DFT results

Within r²SCAN, the nitrogen-carbon pair (N(Si)–Cᵢ) in Si (lowest-energy configuration for each charge state) is found to have a relaxation volume (charge -1, Fermi level at the valence band top) of -22.7 Å³, a relaxation volume (charge -1, Fermi level at the conduction band bottom) of -19.8 Å³, a slope of the formation energy with tensile biaxial strain in the (001) plane (charge -1, Fermi level at the valence band top, minimum over orientations) of 81 meV/%, a slope of the formation energy with tensile biaxial strain in the (001) plane (charge -1, Fermi level at the valence band top, maximum over orientations) of 345 meV/%, a slope of the formation energy with tensile strain under uniaxial stress along [110] (charge -1, Fermi level at the valence band top, minimum over orientations) of 19 meV/% and a slope of the formation energy with tensile strain under uniaxial stress along [110] (charge -1, Fermi level at the valence band top, maximum over orientations) of 214 meV/%.